First-principles data

Crystal, Symmetry, Functional, Average volume per atom [Å^3/atom]
orthorhombic In3AlP3Sb, #25, HSE, 26.4